{"compound": "4H-SiC", "system": "substitutional platinum impurity at the silicon site (PtSi), 4H polytype, hexagonal silicon site, q = -1, 3 unpaired spins, without phonon-carrier scattering, orientation-averaged", "method": "r²SCAN + T-matrix and Boltzmann transport", "remark": "this method missed its lab check on dopants that give free carriers; the defect's scattering is probably a little low; leaves out scattering by the defect's spin or reorientation; rough, as it's largely extrapolated to long waves", "lattice thermal conductivity at 300 K (1e21 defects/cm³) [W/(m K)]": 36.0}